DFT results

Calculations on Ni_i in 4H-SiC in P63mc (4H polytype, charge +1, spin 1/2, about Cs symmetry, nucleus: C with 4 Si at 1.85 to 2.06 Å and 1 Ni at 1.90 Å, 1.9 Å from the atom with the most spin) with r2SCAN on HSE06 geometries (remark: in a test radical the isotropic part was over 25% off the all-electron value) yield an isotropic HFCC for ¹³C of 27.7 MHz and a dipolar part of the ¹³C hyperfine interaction, (A∥ − A_iso)/2 of 16.2 MHz.
With r2SCAN + SOC + Boltzmann transport with a constant mean free path, we obtain for Pd13Ga5 in C2/m (r2SCAN structure, axes b < c < a) (remark: the same calculation in r2SCAN missed its lab check) an orientationally averaged weak-field ordinary Hall coefficient at 295 K of -2.33 ×10⁻¹⁰ m³/C.
With r2SCAN+rVV10, we obtain for a Cl atom (bonded to 3 Ru of the surface; one of 2 alike) of reacted GaCl3 (split into ClGa (on Ru) and 2 × Cl (on Ru)) on bare Ru(0001) (coverage 0.99 per nm²) (remark: other products may be lower) a length of the Cl-Ru bond to the substrate of 2.47 Å and a vertical distance above the highest heavy atom of the adsorbate-free surface of 1.9 Å.
With harmonic transition-state theory on optB88-vdW//rev-vdW-DF2, we obtain for CH3N(C)CH2CH2NCH(ads) → CH3N(C)CH2CH2N(ads) + CH(ads) on mixed-terminated (Al/Ni) NiAl(110) (remark: the same calculation in rev-vdW-DF2 missed its lab check on barriers) a log10 of the forward rate constant in s⁻¹ at 200 °C of 3.2, a log10 of the forward rate constant in s⁻¹ at 300 °C of 5.0, a log10 of the forward rate constant in s⁻¹ at 400 °C of 6.2 and a log10 of the backward rate constant in site⁻¹ s⁻¹ at 300 °C and unit coverages of 1.5.